Calculated properties

1. Ta at the Σ5 (210)[001] symmetric tilt grain boundary in bcc W, 1.11 solute atoms per nm²: GGA-PBEsol (remark: the same calculation in r2SCAN missed its lab check) most negative segregation energy among the sites, from the most stable site in bulk W (negative = attractive) -0.28 eV